We ran r2SCAN on a neutral Pt vacancy (site 3 of 3) in Ti2RuPt5 in Pbam (32-atom cell) and found that its density of states within about 0.4 eV of the Fermi energy is 0.523 states/eV per atom. When the neutral oxygen interstitial in ordered PtSSe0.8Te0.2 in No. 156 (45-atom supercell) is calculated with r2SCAN+D3(BJ)-ATM, the density of states within about 0.4 eV of the Fermi energy is 0.201 states/eV per atom. When Sb substituting for Sn (site 2 of 3) in Sn5Te7 in P-3m1 (1 in 15) is calculated with r2SCAN+rVV10, the a is 4.273 Å, the unit-cell edge length c is 24.15 Å, the average distance from the impurity site to the 6 nearest atoms is 3.094 Å and the relative change in volume per atom is 0.252 %. We ran r2SCAN on CuSbSe(100) surface in No. 31 (7.7 Å thick film) and found that its work function φ is 4.71 eV.